an isolated slab with 8 metal-atom layers built from bulk P21/c ZrO2 in the (011) orientation (O → NH substitution, 3 per 38 Å² on each side) was studied in r2SCAN+rVV10 (remark: not checked against measurements), where its surface stress along the 5.13 Å cell edge (tensile positive) equals -2.47 N/m, its surface stress perpendicular to the 5.13 Å cell edge (tensile positive) equals 1.85 N/m and its unsigned shear surface stress along the cell's 5.13 Å side equals 0.65 N/m.